{"formula": "monoclinic MnHgSe2", "sg": "Cm, No. 8", "xc": "LDA", "maximum atom-resolved spin moment [Bohr magnetons]": 4.072}